DFT results

Crystal; System; Theory; Remark; ⁷¹Ga quadrupole coupling C_Q (eQV_zz/h) [MHz]; Quadrupolar asymmetry
amorphous InGaZnO4 of low density (5.24 g/cm³); "Ga atom (neighbours O at 1.83, 1.84, 1.92 and 1.96 Å; nearest metal Zn at 3.12 Å; 1.78 Å from the defect) at an O vacancy (charge +2; the missing O was bonded to 2 Ga and 1 Zn; nearest metals Ga at 1.8 Å, Ga at 2.0 Å, Zn at 2.3 Å, Zn at 3.0 Å and Zn at 3.7 Å)"; LAK on r2SCAN geometries; "such values missed their lab check; a learned potential made the glass; includes a lasting rearrangement of the glass; the sign means little, as η is near 1"; 16.5; 0.99